DFT results

At the r²SCAN level, a neutral Ba vacancy (next to 4 Ba and 4 Ca) in Ba9SrCa2 (space group P4/mmm) (24-atom cell) shows an average outward breathing displacement of the defect's nearest neighbours of -0.200 Å and a largest host-atom relaxation distance of 0.259 Å.
At the r²SCAN level, a neutral missing magnesium atom (VMg) in Cu₂MgO₄ (space group I4₁/amd) (28-atom simulation cell) shows an average outward breathing displacement of the defect's nearest neighbours of 0.188 Å and a largest host-atom relaxation distance of 0.237 Å.
According to r²SCAN, a neutral missing nickel atom (VNi) in ZnNi₂Y₃ (space group P4/mmm) (24-atom simulation cell) has an average outward breathing displacement of the defect's nearest neighbours of 0.011 Å and a largest host-atom relaxation distance of 0.119 Å.
At the r²SCAN level, a neutral missing rhodium atom (VRh) (site 1 of 2) in PtRh₂ (space group Pnma) (24-atom simulation cell) shows an average outward breathing displacement of the defect's nearest neighbours of -0.035 Å and a largest host-atom relaxation distance of 0.050 Å.
At the r²SCAN level, a neutral missing lanthanum atom (VLa) in GaNi₂La₂ (space group Cmmm) (30-atom simulation cell) shows an average outward breathing displacement of the defect's nearest neighbours of 0.023 Å and a largest host-atom relaxation distance of 0.408 Å.
At the r²SCAN level, a neutral rhodium-on-platinum antisite (RhPt) in PtRhFe₄ (space group F4̄3m) (24-atom simulation cell) shows an average outward breathing displacement of the defect's nearest neighbours of -0.005 Å and a largest host-atom relaxation distance of 0.006 Å.
According to r²SCAN, a neutral missing phosphorus atom (VP) (site 7 of 7) in ordered Ga₀.₁₂₅Al₀.₈₇₅P₀.₈₇₅As₀.₁₂₅ (space group Cm) (32-atom simulation cell) has an average outward breathing displacement of the defect's nearest neighbours of -0.146 Å and a largest host-atom relaxation distance of 0.380 Å.
According to GGA-PBEsol, a neutral missing zinc atom (VZn) (site 1 of 2) in Zn₂Hg₃MgTe₆ (space group P3m1) (36-atom simulation cell) has an average outward breathing displacement of the defect's nearest neighbours of -0.085 Å and a largest host-atom relaxation distance of 0.226 Å.
According to r²SCAN, a neutral zirconium-on-lead antisite (ZrPb) in Pb₃Zr₅Sb (space group P6₃/mcm) (36-atom simulation cell) has an average outward breathing displacement of the defect's nearest neighbours of 0.028 Å and a largest host-atom relaxation distance of 0.127 Å.
At the r²SCAN level, a neutral Mg vacancy in Mg2LaPt2 (space group P4/mmm) (30-atom cell) shows an average outward breathing displacement of the defect's nearest neighbours of -0.036 Å and a largest host-atom relaxation distance of 0.129 Å.
According to r²SCAN, a neutral missing germanium atom (VGe) (site 5 of 9) in ordered Ge₀.₅₆₂₅Si₀.₄₃₇₅ (space group R3m) (48-atom simulation cell) has an average outward breathing displacement of the defect's nearest neighbours of -0.336 Å and a largest host-atom relaxation distance of 0.421 Å.
According to r²SCAN, a neutral B vacancy (site 1 of 2) in GaAlB2P4 (space group Cm) (32-atom cell) has an average outward breathing displacement of the defect's nearest neighbours of 0.034 Å and a largest host-atom relaxation distance of 0.135 Å.